DFT results

Q: What does r2SCAN give for RhSc3 (Immm)?
A: The λ_dip (reflectance) is 400 nm and the reflectance R(λ_dip) is 39 %.